{"compound": "ordered Na0.5Cs0.5LaTe2", "space_group": "P2/m, monoclinic", "method": "MACE-MPA-0 (machine-learned potential)", "remark": "without LO-TO splitting", "maximum zone-center phonon frequency (no LO-TO splitting) [cm-1]": 142}
{"compound": "Al2B", "space_group": "P-3m1, trigonal", "system": "with the lattice vectors of Al2C", "method": "HSE06+D3(BJ)", "lowest ω_opt(Γ) (< 0 if imaginary) [cm-1]": 279.7}